## Cs3PoF (space group Pm-3m, No. 221)
PET-MAD-S 1.6 (machine-learned potential) results
longitudinal speed of sound in a polycrystal: 2.498 km/s
transverse speed of sound in a polycrystal: 1.526 km/s
elastic Debye temperature: 146.5 K